Simulation summary

(10-11)-oriented R8 Si surface (R-3), 19.8-Å-thick slab passivated with hydrogen
functional: PBEsol
remark: doubtful: it includes the strain energy of another functional's geometry
surface energy relative to the bulk and H2 molecules: 0.181 J/m²

(10-10)-oriented Ag2Ga surface (P-62m), 6.8 Å thick layer
functional: PBE
mean distance to the nearest neighbour: 2.769 Å
distance between the film's outermost nuclei: 4.842 Å
shortest distance between two atoms: 2.739 Å

BaSrS3 (I4_1md)
functional: PBEsol
formation energy: -1.67 eV per atom

(10-10)-oriented wurtzite CdS surface, 10.7 Å thick layer
functional: PBEsol
surface energy: 0.39 J/m²

Al3GaP4 (P-43m)
functional: LDA
remark: doubtful: it includes the strain energy of another functional's geometry
energy of mixing from AlP and GaP in the F-43m structure: 3.032 meV/atom

(11-20)-oriented 2H-AlP surface, 5.8 Å thick layer
functional: HSE06@PBE
ionization potential: 6.25 eV

Ge2SiC3 (Cm)
functional: RPBE
remark: doubtful: it includes the strain energy of another functional's geometry
formation energy: 0.46 eV per atom

zinc-blende BP (F-43m), (110) surface, 8.0 Å film
functional: PBEsol
ionization potential: 5.69 eV